Crystal, Space group, System, Method, Remark, Result
"initially bare hexagonal La2O3(0001), after adsorbing 7.5 HCl per nm²", -, 1.20 nm² cell, r2SCAN+rVV10, "a rebuilt layer, which a real surface needn't reach; from a provisional projection", "mean ICOHP of the intact O–La back bonds before modification, for surface O bonded to 1 H of the added atoms -3.72 eV; final-state average ICOHP of the unbroken back bonds to La of surface O atoms having 1 added H neighbors -2.59 eV"
the sublimation 1/2 Ga2(C6H15OSi)4H2(s) → GaC12H31O2Si2(g) (C6H15OSi has SMILES CC(C)(C)[Si](C)(C)[O-]), -, "molecular crystal, space group Pbcn, 4 formula units per primitive cell, hypothetical packing copied from the Al analogue", PBE0-D4//rev-vdW-DF2, the same calculation in rev-vdW-DF2 missed its lab check on differences between like compounds, electronic energy change on sublimation (no vibrational terms) 179.8 kJ/mol; estimated sublimation enthalpy ΔH_sub at 298 K (static ΔE_sub − 2RT) 174.8 kJ/mol
orthorhombic RhSi, "Pnma, orthorhombic", substitutional Mo impurity at the Rh site, DFT-r2SCAN, not checked against measurements, heat of solution of molybdenum (references: bulk Mo and bulk Rh) 1.99 eV
tetragonal rutile SnO2, -, "substitutional N impurity at the O site adjacent to an O vacancy, charge +1, Cs but nearly C2v symmetry, atom: the defect's N, with 3 Sn as neighbours", DFT-r2SCAN, -, on-site IFC along the stiffest principal axis (rest of the lattice fixed) 32.8 eV/Å²; on-site force constant along the intermediate principal axis (all other atoms fixed) 22.4 eV/Å²; lowest eigenvalue of the single-atom Hessian (all other atoms frozen) 2.97 eV/Å²
clean (001) face of HfO2 in the monoclinic phase, -, "Si atom (bonded to 4 Cl, and to 2 O of the surface) of intact adsorbed SiCl4, coverage 0.95 × 10¹⁴ cm⁻²", r2SCAN on r2SCAN+rVV10 geometries, "the surface is metastable, as it has a lower form; at best metastable, as a reacted form is lower", "Bader atomic charge q(Si) in the electronic ground state 2.98 e; Bader atomic charge q(Si) in the core-hole final state, hole charge counted 2.44 e; gain in QTAIM electron population of the adsorbate due to the core hole (exaggerates the charge transfer) 0.45"
CH3C(CH)O on the Al/Ru-terminated (110) surface of RuAl, -, -, RPBE//rev-vdW-DF2, the same calculation in rev-vdW-DF2 missed its lab check, "formation energy E_f with respect to gaseous CH4, H2O and H2 3.35 eV"
"reactant complex (RC) for TaBr5 + CH3CH(CH3)OH → Ta(CH3CH(CH3)O)Br4 + HBr (protolysis, gas phase)", -, spin-zero state, ωB97X-D3(BJ), -, d(H–Br) for the bond formed by the reaction 2.70 angstrom; MBO(H–Br) for the bond formed during the reaction 0.00
reaction Al(C2H5)(MeCp)* → Al(MeCp)* + C2H5* on Al-terminated D023-ZrAl3(110), -, -, r2SCAN+rVV10//rev-vdW-DF2, the same calculation in rev-vdW-DF2 missed its lab check, activation energy from the adsorbed reactant 0.06 eV
Li-Al co-doped wurtzite ZnO with 16.7% Li and 16.7% Al on the cation sites, -, "fully relaxed, single Zn32Li8Al8O48 SQS", DFT-PBEsol, the same calculation in HSE06 missed its lab check, computed band gap E_g (counting any defect levels) 0.94 eV
a free-standing (001) film of 6 cation layers cut from polar orthorhombic (Pca21) Hf0.5Zr0.5O2, -, "polar axis c, Hf and Zr in alternate planes, 1×2 cell, with 2 × (OH⁻ added on the positive face and H⁺ added on the negative face), doped with 1 Zn for Hf and 1 O vacancy per 53 Å² cell, dopants in the outermost cation layer at the polarization's negative face", r2SCAN on r2SCAN+rVV10 geometries, not checked against measurements; includes a lasting rearrangement of the host, E_sol relative to wurtzite ZnO (taken up) and monoclinic HfO2 (given off) -0.098 eV per Zn
dissociation of adsorbed Al(CH3)3 into adsorbed Al(CH3)2 and CH3 on the Al/Ir-terminated IrAl(110) surface bearing 9.8 F atoms per nm², -, supercell area of 1.02 nm², rev-vdW-DF2, "this method missed its lab check on clean surfaces' barriers; the surface itself rearranges; an adsorbed state may be short-lived; the layer rearranges into a higher form than its reference, and a lower one may exist; the layer has a lower arrangement that the search missed; the search may have missed a lower arrangement of the layer; may include a further rebuilding of the surface; an earlier saddle may be higher", "E_a,rev (from separately adsorbed products) 0.70 eV"
amorphous In-Zn oxide (In:Zn = 1:3), -, O atom (of those within 4 Å) whose 1s level changes most at an O vacancy holding one H (charge -1; with two electrons trapped on metals), HSE06 ΔSCF on r2SCAN geometries, not checked against measurements; a learned potential made the glass; most sites may ionize in a larger cell; some sites aren't minima in HSE06; some sites include a lasting rearrangement of the glass; most sites are probably less stable than at charge +1, O 1s ΔBE spread (1σ over 27 sites) 0.59 eV
Mn at the coincidence interface of Rh(111) with TiN(001), -, "one solute atom per 1.00 nm², matched at 16:11 surface cells, rotated by 4.3°, TiN strained by 2.4% and -0.8%", DFT-r2SCAN, "not checked against measurements; an idealized interface, with no sites tried inside the TiN", "E_seg at the most favorable segregation site, relative to a substitutional site in bulk Rh (negative if bound) -0.12 eV"
Zn/Ge co-doped rocksalt AlN with 8.33% Zn and 8.33% Ge on the cation sites, -, "fully relaxed, single Al40Zn4Ge4N48 SQS", r2SCAN+rVV10, -, ECN(Al) 5.9; average first-shell bond length of Al 2.026 angstrom; ECN(Ge) 5.9; average first-shell bond length of Ge 2.005 angstrom; ECN(Zn) 6.0; average first-shell bond length of Zn 2.125 angstrom
ZnSe, -, "selenium–zinc divacancy, lowest-energy configuration for each charge state", DD-r2SCAN, not checked against measurements, "relaxation volume ΔV_rel of the -2 charge state, Fermi energy at the valence band edge -38.7 Å3; relaxation volume at charge -2, Fermi level at the bottom of the conduction band -61.1 Å3; sensitivity of the defect formation energy to biaxial tensile strain in the (001) plane, charge state -2, electron chemical potential at the VBM 133 meV/%; lowest slope of formation energy vs. tensile strain among defect orientations, uniaxial stress along [110], charge -2, Fermi level at the valence band maximum 43 meV/%; maximum strain derivative of the defect formation energy over orientations, uniaxial tension along [110], charge state -2, Fermi level at the VBM 91 meV/%"
4H-SiC, P63mc, "Mg on Si's site next to interstitial C, on the quasi-cubic site of Si, net spin 1 μB at charge +1 and 0 μB at charge 0, in a metastable form at charge 0", DFT-HSE06, it has rearranged away from the named sites, "ΔQ (+1/0) 1.49 amu^½ Å; largest atom displacement on changing charge state, +1/0 0.21 angstrom"